Simulation summary

## BaSrF4 [R-3m]
PBEsol results
volume: 17.7 Å³/atom

## CGeSi4 [Imm2], (010) surface, 3.6 Å film
PBEsol results
calculated band gap: 0.17 eV

## Ga2AlN2P [P3m1], zinc replacing aluminum (Zn_Al) (3-fold site), 1 of 6 replaced
PBE results
density of states within about 0.4 eV of the Fermi level: 0.061 states/eV per atom

## B1 InN, neutral indium-site vacancy (V_In), supercell of 32 atoms
PBEsol results
mean outward shift of the defect site's first shell of neighbours: 0.155 Å
largest shift of a host atom: 0.155 Å

## β-Sn3N4 (0001), 5.2 Å thick
PBE results
surface energy: 1.44 J/m2

## bcc In, substitutional silver (Ag_In), 1 of 32 replaced
PBE results
remark: doubtful
substitution energy: -0.03 eV

## HfZr2GeO8 [Pm], niobium replacing zirconium (Nb_Zr) (site 1 of 2), 1 of 4 replaced
PBEsol results
remark: doubtful
largest spin moment on one atom: 0.317 μB

## InAlO3 [P63/mmc], neutral antisite indium on the aluminum sublattice (In_Al), supercell of 30 atoms
HSE06@PBE results
calculated widest gap near the Fermi level: 3.849 eV
calculated gap between filled and empty levels: 3.849 eV

## Lu3GaO6 [R-3], lead replacing gallium (Pb_Ga) (site 2 of 2), 1 of 4 replaced
r2SCAN results
lattice constant a: 9.192 Å
lattice constant c: 10.87 Å
mean distance from the doped site to its 6 nearest neighbours: 2.270 Å
change in volume per atom: 3.889 %

## γ′-TaCo3, neutral cobalt-site vacancy (V_Co), supercell of 32 atoms, under cobalt-rich conditions
PBEsol results
formation energy: 2.37 eV

## HfTiV2O8 [Cm], neutral V vacancy (5-fold site), 36-atom cell
PBEsol results
mean outward shift of the defect site's first shell of neighbours: 0.157 Å
largest shift of a host atom: 0.270 Å

## CdBiS2Cl (001) [Pnma], 6.3 Å thick
HSE06@PBE results
electron affinity: 4.04 eV

## Ba3Hf2SnO9 [P-3m1], neutral antisite tin on the hafnium sublattice (Sn_Hf), 30-atom cell, chemical potentials of the pure elements
PET-OMat-S (machine-learned potential) results
formation energy: 6.00 eV

## Sn2Ge2Te3Se [Cm]
PBE results
density: 5.792 g/cm³
mean distance to the nearest neighbour: 2.793 Å
lattice constant a: 8.925 Å
lattice constant b: 8.625 Å
lattice constant c: 7.517 Å
β of the conventional cell: 123.2 °

## Nb2WMo [P2/m]
PBE results
lattice constant a: 2.802 Å
lattice constant b: 4.556 Å
lattice constant c: 5.356 Å
β of the conventional cell: 99.93 °

## Pt2GeSi [Pmc21]
PET-MAD-S 1.6 (machine-learned potential) results
volume: 15.8 Å³/atom

## CeMg2Si2-type BaPd2As2, neutral antisite arsenic on the palladium sublattice (As_Pd), supercell of 30 atoms
PBE results
density of states within about 0.4 eV of the Fermi level: 0.398 states/eV per atom

## half-Heusler NiMnSb (110) [F-43m], 8.2 Å thick
LDA results
remark: doubtful: the average over energy may be far from the value at the Fermi level itself, and can even change the other way
spin polarisation near the Fermi level: 48.61 %

## Bi5SbSe9, 2D sheet
r2SCAN results
remark: doubtful
electron affinity: 4.98 eV

## NbW (100) [Cmmm], 8.0 Å thick
PBEsol results
density of states within about 0.2 eV of the Fermi level: 0.995 states/eV per atom

## Ga3As2Sb [P3m1], tin replacing gallium (Sn_Ga) (site 1 of 6), x_Sn = 5.56%
PBE results
calculated gap between filled and empty levels: 0.000 eV

## Sc2AlInN4 [Pmmm]
PBE results
remark: doubtful: it includes the strain energy of another functional's geometry
formation energy: -1.05 eV/atom

## MgZn5O6 (10-10) [P31m], 14.6 Å thick
PBEsol results
electron affinity: 4.88 eV

## W2MoSi6 [Fmmm]
PBEsol results
formation energy: -0.50 eV/atom